r2SCAN+D3(BJ)-ATM gives a (100)-oriented surface of Nb7Mo (space group I4/mmm) (6.9 Å film) (remark: doubtful) a mean density of states in a window of roughly ±0.2 eV centred on EF of 1.248 states/eV per atom.
hybrid DFT (HSE06) gives a (101)-oriented surface of Ca4La2As3O2 (space group I4/mmm) (4.4 Å film) (remark: doubtful: it includes the strain energy of another functional's geometry) a γ_surf of 0.74 J m⁻².
DFT (PBEsol) gives a neutral Rh-on-Ge antisite (5-fold site) in La2Rh4AlGe3 (space group P-4m2) (30-atom cell, from the pure elements) an E_form of 1.94 eV.
DFT (r2SCAN) predicts that Al substituting for Si (next to 1 Si and 3 Sn) in Sn3Si2 (space group Cm) (1 in 12) has a mean density of states in a window of roughly ±0.4 eV centred on EF of 0.138 states/eV per atom.
DFT (r2SCAN) predicts that Au2AgIn2 (space group Pmmn) has a formation energy from the elements of -0.19 eV/atom.
DFT (r2SCAN) predicts that Pt3Ni7 (space group Pmm2) has a mean density of states in a window of roughly ±0.2 eV centred on EF of 1.088 states/eV per atom, a spin polarization around the Fermi energy of -67.19 % and a maximum site-projected spin moment of 0.894 Bohr magnetons.
MACE-MPA-0 (machine-learned potential) predicts that LaY3AgAu (space group I4/mmm) has a polycrystalline transverse sound velocity of 1.869 km/s and a θD from the mean sound velocity of 205.2 K.
DFT (r2SCAN) predicts that a (010)-oriented surface of Li2NiO3 (space group C2/m) (12.6 Å film) has a magnetization M of 0.22 μB/atom.
hybrid DFT (HSE06) predicts that a (100)-oriented surface of La4CoBi2 (space group I4/mmm) (7.4 Å film) has a calculated Eg of 0.00 eV.
DFT (r2SCAN) predicts that a (10-10)-oriented surface of MgYNi2Ga2 (space group P-3m1) (3.6 Å film) has a mean density of states in a window of roughly ±0.2 eV centred on EF of 0.591 states/eV per atom.
N12 predicts that GdNiSb (space group F-43m) has a maximum site-projected spin moment of 6.712 Bohr magnetons.
DFT (r2SCAN) predicts that substitutional K on the Sr site in SrRu2BGe2 (space group P4/mmm) (1 in 4) has an a-axis lattice constant of 4.172 Å, a lattice parameter c of 5.720 Å, an average of the 2 shortest interatomic distances from the doping site of 2.834 Å and a ΔV/V (per-atom volumes) of 0.359 %.
vdW-DF2 predicts that RbTe (space group P-62m) has a calculated Eg of 0.29 eV.
GAM gives substitutional Pb on the Ag site in Y3Ag3SnSe8 (space group R-3m) (1 in 6) a calculated largest gap near EF of 0.661 eV and a calculated E_LUMO − E_HOMO of 0.000 eV.
DFT (PBEsol) predicts that substitutional Ga on the Co site (site 1 of 3) in Ru2RhCo3Al6 (space group P1) (1 in 9) has an energy of substitution of 1.07 eV.
PBEsol+U predicts that substitutional Zr on the Sr site in cubic perovskite STO (1 in 8) (remark: doubtful: the moment doesn't fit the electron count, so bands are partly filled on this k-mesh) has a total magnetic moment per cell of 0.919 Bohr magnetons and a maximum site-projected spin moment of 0.467 Bohr magnetons.